First-principles data

[ωB97M-V//ωB97X-D3(BJ)] the gas-phase ion-pair formation e⁻ + SnH(vinyl) → SnH⁺ + C2H3⁻ + e⁻ (remark: not checked against measurements): 0 K thermochemical threshold energy = 9.29 eV
[B2GP-PLYP-D3(BJ)//ωB97X-D3(BJ)] gas-phase dissociative ionization e⁻ + Ta(NEt)H3 → Ta(NEt)H2 + H⁺ + 2 e⁻ (remark: not checked against measurements): 0 K thermochemical threshold energy = 16.96 eV
[B2GP-PLYP-D3(BJ)//ωB97X-D3(BJ)] gas-phase dissociative ionization e⁻ + nPrCHO → nPr⁺ (rearranged) + HCO + 2 e⁻, parent molecule: butanal (remark: this method's mean absolute error is over its lab check's limit): 0 K thermochemical threshold energy = 10.62 eV
[r²SCAN-D4//ωB97X-D3(BJ)] gas-phase negative ion formation via e⁻ + CClI3 → CClI2⁻ + I (remark: not checked against measurements): 0 K thermochemical threshold energy = -0.92 eV
[CCSD(T)//ωB97X-D3(BJ)] gas-phase dissociative electron attachment e⁻ + SiMe3Br → SiMe2Br⁻ + CH3 (remark: not checked against measurements): 0 K thermochemical threshold energy = 2.22 eV
[ωB97M-V//ωB97X-D3(BJ)] the gas-phase dissociative electron attachment e⁻ + Co(O)H → CoO⁻ + H (remark: not checked against measurements; a ground state's spin is unsure): 0 K thermochemical threshold energy = 0.91 eV
[PBE0-D3(BJ)//ωB97X-D3(BJ)] gas-phase dissociative electron attachment e⁻ + SiH3(dmp) → SiH3 + dmp⁻, dmp: 3-dimethylaminopropyl (remark: not checked against measurements): 0 K thermochemical threshold energy = 3.63 eV
[PBE0-D3(BJ)//ωB97X-D3(BJ)] H⁻ production by DEA to gas-phase GaHCl with GaCl as the neutral fragment (remark: not checked against measurements): 0 K thermochemical threshold energy = 0.38 eV
[ωB97M-V//ωB97X-D3(BJ)] gas-phase dissociative ionization e⁻ + AlMe3(AsH3) → AlMe2(AsH3) + CH3⁺ + 2 e⁻ (remark: not checked against measurements): 0 K thermochemical threshold energy = 13.43 eV
[PBE0-D3(BJ)//ωB97X-D3(BJ)] gas-phase ion-pair formation e⁻ + SiMe3(SMe) → SiMe2(SMe)⁺ + CH3⁻ + e⁻ (remark: not checked against measurements): 0 K thermochemical threshold energy = 9.84 eV
[r²SCAN-D4//ωB97X-D3(BJ)] the gas-phase ion-pair formation e⁻ + SbCl2(OEt) → SbCl2⁻ + OEt⁺ (rearranged) + e⁻ (remark: not checked against measurements; a ground state's spin is unsure): 0 K thermochemical threshold energy = 7.63 eV
[PBE0-D3(BJ)//ωB97X-D3(BJ)] dipolar dissociation (DD) channel e⁻ + IrO2(OH) → O⁻ + [IrO(OH)]⁺ + e⁻ (gas phase) (remark: not checked against measurements): 0 K thermochemical threshold energy = 12.76 eV
[r²SCAN-D4//ωB97X-D3(BJ)] the gas-phase dissociative ionization e⁻ + In(iPr)2 → In(iPr) + iPr⁺ + 2 e⁻ (remark: not checked against measurements): 0 K thermochemical threshold energy = 8.15 eV
[PBE0-D3(BJ)//ωB97X-D3(BJ)] gas-phase dissociative electron attachment e⁻ + AlMe(nBu) → AlMe + nBu⁻ (remark: not checked against measurements): 0 K thermochemical threshold energy = 1.94 eV
[PBE0-D3(BJ)//ωB97X-D3(BJ)] gas-phase dissociative ionization e⁻ + isoprene → CH2CHCCH2 + CH3⁺ + 2 e⁻, parent molecule: 2-methyl-1,3-butadiene: 0 K thermochemical threshold energy = 13.69 eV
[B2GP-PLYP-D3(BJ)//ωB97X-D3(BJ)] reaction TiF4(OH2)(g) + e⁻ → TiF4(g) + H2O⁺(g) + 2e⁻ (remark: not checked against measurements): 0 K thermochemical threshold energy = 12.95 eV
[r²SCAN-D4//ωB97X-D3(BJ)] gas-phase dissociative ionization e⁻ + Ta(NMe2) → Ta⁺ + NMe2 + 2 e⁻ (remark: not checked against measurements; an atom's spin-orbit lowering may be too small): 0 K thermochemical threshold energy = 10.95 eV
[ωB97M-V//ωB97X-D3(BJ)] gas-phase dissociative ionization e⁻ + SnEtCl3 → SnCl3 + C2H5⁺ + 2 e⁻ (remark: not checked against measurements): 0 K thermochemical threshold energy = 10.77 eV
[PBE0-D3(BJ)//ωB97X-D3(BJ)] the gas-phase dissociative electron attachment e⁻ + CF3COF → CF2CFO + F⁻, parent molecule: trifluoroacetyl fluoride (remark: not checked against measurements): 0 K thermochemical threshold energy = 1.49 eV
[ωB97M-V//ωB97X-D3(BJ)] the gas-phase dissociative electron attachment e⁻ + ZrCp2Me → ZrCpMe⁻ + Cp (remark: not checked against measurements; a ground state's spin is unsure): 0 K thermochemical threshold energy = 4.39 eV
[PBE0-D3(BJ)//ωB97X-D3(BJ)] the gas-phase dissociative electron attachment e⁻ + MoOCl(NMe2) → MoO(NMe2)⁻ + Cl (remark: not checked against measurements; a ground state's spin is unsure): 0 K thermochemical threshold energy = 3.80 eV
[B2GP-PLYP-D3(BJ)//ωB97X-D3(BJ)] the gas-phase dissociative electron attachment e⁻ + SiCl(NH2) → SiCl + NH2⁻ (remark: not checked against measurements): 0 K thermochemical threshold energy = 3.81 eV
[CCSD(T)//ωB97X-D3(BJ)] Mg(NCO)⁺ formation from gas-phase MgCl(NCO) (e⁻ + MgCl(NCO) → Mg(NCO)⁺ + Cl + 2e⁻) (remark: not checked against measurements): 0 K thermochemical threshold energy = 12.52 eV
[ωB97M-V//ωB97X-D3(BJ)] gas-phase reaction e + IrOBr2 → IrBr2 + O⁺ + 2e (remark: not checked against measurements): 0 K thermochemical threshold energy = 17.83 eV
[r²SCAN-D4//ωB97X-D3(BJ)] MoO2F⁺ formation from gas-phase MoO2F2 (e⁻ + MoO2F2 → MoO2F⁺ + F + 2e⁻) (remark: not checked against measurements): 0 K thermochemical threshold energy = 15.26 eV
[CCSD(T)//ωB97X-D3(BJ)] gas-phase dissociative ionization e⁻ + SnMeI2 → SnI2⁺ (rearranged) + CH3 + 2 e⁻ (remark: not checked against measurements): 0 K thermochemical threshold energy = 9.83 eV
[PBE0-D3(BJ)//ωB97X-D3(BJ)] the gas-phase dissociative electron attachment e⁻ + CHFBr2 → CFBr2⁻ + H (remark: not checked against measurements): 0 K thermochemical threshold energy = 1.75 eV
[CCSD(T)//ωB97X-D3(BJ)] the gas-phase dissociative ionization e⁻ + SbBr2(NH2) → SbBr(NH2) + Br⁺ + 2 e⁻ (remark: not checked against measurements): 0 K thermochemical threshold energy = 14.53 eV
[B2GP-PLYP-D3(BJ)//ωB97X-D3(BJ)] reaction SeH(CF3)(g) + e⁻ → SeH(g) + CF3⁺(g) + 2e⁻ (remark: not checked against measurements): 0 K thermochemical threshold energy = 11.69 eV
[PBE0-D3(BJ)//ωB97X-D3(BJ)] gas-phase reaction e + SiF2I2 → SiFI2 + F⁺ + 2e (remark: not checked against measurements): 0 K thermochemical threshold energy = 23.60 eV
[PBE0-D3(BJ)//ωB97X-D3(BJ)] gas-phase ion-pair formation e⁻ + CoCp(C2H4) → Co(C2H4)⁺ + Cp⁻ + e⁻ (remark: not checked against measurements): 0 K thermochemical threshold energy = 8.30 eV
[CCSD(T)//ωB97X-D3(BJ)] gas-phase dissociative electron attachment e⁻ + AuMe(CO) → AuMe⁻ + CO (remark: not checked against measurements): 0 K thermochemical threshold energy = 0.76 eV